{"formula": "O_1 on Ti(0001)", "xc": "PBEsol", "remark": "the program warned about an electronic state", "nearest-neighbor Ti distance at the saddle point of the minimum-barrier hop [Å]": 1.88, "height above the topmost atom of the clean surface at the saddle point of the lowest-barrier hop [Å]": 1.04, "Hirshfeld spin moment (absolute value) of the diffusing adatom at the top of the lowest hopping barrier [μ_B]": 0.00}